LDA run on Al3 As1 P2 (P3m1), -0.75% [0001] uniaxial strain (remark: without LO-TO splitting) finished: ω_max(Γ) = 446 cm^-1
PBEsol run on 1T-palladium ditelluride (remark: without LO-TO splitting) finished: ω_max(Γ) = 185 cm^-1
PET-MAD-S 1.6 (machine-learned potential) run on tungstia (P4/nmm), +1.6% equibiaxial strain in (001), other strain components zero (remark: without LO-TO splitting) finished: ω_max(Γ) = 950 cm^-1
LDA run on Be1 Ge1 N2 (P-6m2) (remark: doubtful; without LO-TO splitting) finished: ω_max(Γ) = 953 cm^-1
PET-OMAD-S+D3(BJ) (machine-learned potential) run on Cs1 F6 K1 Ni1 (F-43m) (remark: without LO-TO splitting) finished: ω_max(Γ) = 624 cm^-1
EAM (force field) run on Fe4Co3Ni (Pmm2) (remark: without LO-TO splitting) finished: ω_max(Γ) = 296 cm^-1
PBEsol run on PdP2 (C2/c), +0.5% biaxial strain in the (001) plane (remark: without LO-TO splitting) finished: ω_max(Γ) = 456 cm^-1
PET-OMat-S (machine-learned potential) run on Ru2CuNi (Pmmm) (remark: without LO-TO splitting) finished: ω_max(Γ) = 247 cm^-1